{"formula": "AgInI2", "sg": "I4/mcm", "case": "+2% biaxial strain in the (110) plane", "xc": "r2SCAN", "elastic strain energy [meV atom⁻¹]": 2.896, "half-trace of the in-plane stress tensor (compression negative) [GPa]": 0.678}
{"formula": "CaSnCl4", "sg": "P4/nmm", "xc": "LDA", "harmonic mean of the directional hole effective masses [m0]": 1.436}
{"formula": "FeSi-type ruthenium monosilicide", "sg": "P213", "case": "+1.5% (001) biaxial strain", "xc": "r2SCAN", "elastic strain energy [meV atom⁻¹]": 5.525, "half-trace of the in-plane stress tensor (compression negative) [GPa]": 4.471}
{"formula": "Mo3Ta3N4", "sg": "P4mm", "case": "-0.5% strain applied along the [110] axis", "xc": "PBE", "lattice parameter along the a axis [Å]": 3.037, "c-axis length [Å]": 12.67, "density ρ [g/cc]": 12.60, "average distance from each atom to its closest neighbor [Å]": 2.170, "shortest N nearest-neighbour distance [Å]": 2.137, "maximum distance from N to its first-shell neighbors [Å]": 2.281}
{"formula": "2H-niobium disulphide", "sg": "P63/mmc", "case": "pressure: 0.5 GPa", "xc": "LDA", "electronic density of states near the Fermi level (within about 0.2 eV) [states/eV per atom]": 0.862}
{"formula": "Fe2BiScO6", "sg": "R3", "case": "ferromagnetic (0001) planes stacked antiferromagnetically", "xc": "AM05", "remark": "doubtful: it includes the strain energy of another functional's geometry", "energy relative to the ferromagnetically initialized state [meV per Fe atom]": -247.8}
{"formula": "wurtzite boron nitride", "case": "+0.8% (11-20) biaxial strain", "xc": "GFN1-xTB (tight binding)", "conduction-band effective mass [m0]": 1.52}
{"formula": "In2AlAsSb2", "sg": "Imm2", "case": "-1.5% biaxial strain in the (001) plane", "xc": "PBE", "maximum distance from As to its first-shell neighbors [Å]": 2.704, "lattice strain Δd/d0 of the (001) planes [%]": 1.544}
{"formula": "NaSi2", "sg": "P4132", "xc": "PET-OMat-S (machine-learned potential)", "cell volume per atom [Å³ per atom]": 21.9}
{"formula": "NiIrSi2", "sg": "Pmn21", "xc": "optB88-vdW", "formation energy [eV per atom]": -0.54}
{"formula": "magnesia", "sg": "P42/mnm", "xc": "LDA", "lowest optical phonon frequency at Γ (imaginary shown as negative) [cm-1]": 103.7, "average high-frequency dielectric constant": 2.905, "n_avg (long-wavelength limit, mean over directions)": 1.705, "extraordinary minus ordinary refractive index": -0.017, "measured": "MgO (Fm-3m): electronic permittivity = 2.945, refractive index = 1.74 (at 589 nm)"}
{"formula": "B2PN", "sg": "P-4m2", "case": "-0.8% (001) biaxial strain", "xc": "r2SCAN", "harmonic mean of the directional hole effective masses [m0]": 0.268, "elastic strain energy [meV atom⁻¹]": 1.940, "half-trace of the in-plane stress tensor (compression negative) [GPa]": -4.216}